Computed values

H-decorated V_Si near the SiO2/polar-face 4H-SiC interface, 0.7 Å deep in 4H-SiC, interface 1, Si-face (0001) 4H-SiC/SiO2 by HSE06 (remark: one site in one model; this method missed its lab check) → E(-2/-3) − EV in terms of the 4H-SiC valence band edge 2.69 eV
Re at the coincidence interface of Cu(111) with N-terminated WC-type TaN(0001), substituting for Cu 2.9 Å from the interface plane, one solute atom per 0.66 nm², matched at 4:3 surface cells, rotated by 30°, TaN strained by -0.6% and -0.6% by r2SCAN (remark: not checked against measurements; an idealized interface, with no sites tried inside the TaN) → solute segregation energy, referenced to a substitutional site in bulk Cu (negative values favour segregation) 0.08 eV
F at the (20-21)[1-210] symmetric tilt grain boundary in hcp Ru, substituting for Ru, 1.39 solute atoms per nm² by LAK + Landauer transport (remark: the same calculation in r2SCAN missed its lab check on pure metals' clean boundaries; may not be converged) → ΔRA relative to the clean boundary 0.073 fΩ m², RA 0.539 fΩ m², mean reflection coefficient for electrons 44.8 %, areal Landauer conductance 0.8311 ×10¹⁵ S/m²
α-Al2O3 (R-3c), Na at the Al position (NaAl), net spin moment: 1 μB for charge -1, 0 μB for charge -2 by r2SCAN (remark: less sure for a partly filled level; this method missed its lab check) → (−1/−2) defect level above the top of the valence band 0.92 eV, (−1/−2) defect level below the bottom of the conduction band 6.23 eV
rhombohedral Bi2Te3 (R-3m), Rh at the Bi position (RhBi) by DD-RSH-CAM (remark: this method missed its lab check) → sole stable charge state 0.00 e
hexagonal Zr (P63/mmc), Be impurity by PBEsol on r2SCAN geometries (remark: the same calculation in r2SCAN missed its lab check on differences between solutes) → equilibrium activation energy for diffusion by the vacancy mechanism, relative to its most stable site 3.17 eV
OH⁻-mediated Si–Ge bond scission in the SiGe model cluster Si(OH)2F-GeH3 in water, 3 extra explicit H2O, [etchant] = 1 M, associative pathway by r2SCAN-D4/SMD//B3LYP-D4 (remark: this method missed its lab check) → relative Gibbs energy of the pre-reactive complex (25 °C, separated reactants as zero) -28.5 kJ/mol, Gibbs energy of activation Δ‡G for TS1 measured from the isolated reactants (formation of the Si-O bond, 25 °C) 21.3 kJ/mol, relative Gibbs energy of intermediate 1 (adduct, 25 °C, separated reactants = 0) -19.7 kJ/mol, Gibbs free energy change ΔG on going from the separated reactants to the second TS (Si–Ge scission) at 25 °C -16.5 kJ/mol, second-intermediate free energy referenced to the free reactants (bond broken, entering group bonded to the centre, 25 °C) -51.6 kJ/mol, Gibbs free energy of TS3 (H transfer) relative to the separated reactants at 25 °C -44.7 kJ/mol
clean Mo(110), ordered monolayer of the sulfonic acid C10H5F17O3S (R-SO3H → RSO3* + ½ H2, R = 1H,1H,2H,2H-perfluorodecyl), 1-molecule cell, 2.38 molecules/nm² by optB88-vdW on rev-vdW-DF2 geometries (remark: not checked against measurements) → SAM formation energy per molecule vs the unfunctionalized surface and gas-phase precursor (negative if exothermic) -3.60 eV